Computed values

PBE+D3(BJ) gives ordered InP$_{0.25}$As$_{0.25}$Sb$_{0.5}$ [No. 8] (+3% isotropic strain within the (001) plane) (remark: doubtful) a near-Fermi-level density of states (DOS, window half-width ≈ 0.2 eV) of 0.040 states/eV per atom. DFT-LDA predicts that Hf3Nb3Si2 [R32] has a near-Fermi-level density of states (DOS, window half-width ≈ 0.2 eV) of 1.236 states/eV per atom.